Within r2SCAN+rVV10 with HSE06 band edges, CdSnP2(100) with an orthorhombic BaTiO3(100) overlayer is found to have a VBO (BaTiO3 − CdSnP2) of -2.49 eV and a CBO (BaTiO3 − CdSnP2) of -0.170 eV. a film of ScSi(111) on In4Sn3O12(01-1) was studied in r2SCAN+rVV10, where its minimum atom–atom distance between film and substrate equals 1.75 Å and its interface dipole potential step ΔV equals -0.421 eV. a film of LiO(10-10) on SnS2(0001) was studied in r2SCAN+rVV10, where its interfacial work of separation equals 0.282 J/m², its minimum atom–atom distance between film and substrate equals 2.40 Å and its interface dipole potential step ΔV equals -1.66 eV. Within r2SCAN+rVV10 with HSE06 band edges, 6H SiC(0001)B with an InS(101) overlayer is found to have a VBO (InS − SiC) of 0.621 eV and a CBO (InS − SiC) of -0.405 eV. Ir(111)/Sc2O2S(0001) was studied in r2SCAN+rVV10 with HSE06 band edges (remark: this method failed a lab check: a barrier's change between two metals on one substrate), where its Schottky barrier height for electrons equals 1.64 eV and its Schottky barrier height for holes equals 1.61 eV. Within r2SCAN meta-GGA, Er/Si(100) is found to have an areal energy density of the interface of -1.82 J/m². SrMg(110)/BaS(100) was studied in r2SCAN+rVV10 with HSE06 band edges (remark: this method failed a lab check: a barrier's change between two metals on one substrate), where its Schottky barrier height for electrons equals 0.171 eV and its Schottky barrier height for holes equals 2.89 eV. cubic ZnS(110) with a Na2PtO2(001) overlayer was studied in r2SCAN+rVV10 with HSE06 band edges, where its VBO (Na2PtO2 − ZnS) equals 2.59 eV and its CBO (Na2PtO2 − ZnS) equals 2.37 eV.